DFT results

DFT (r2SCAN) predicts that Mg1 S1 Se1 Zn1 (R3m) has an electronic permittivity of 4.94, an ionic permittivity of 2.85, a refractive index of 2.22, a birefringence of 0.070, a reflectance below the gap of 0.144 and an electronic polarisability of 12.3 Å³ per formula unit.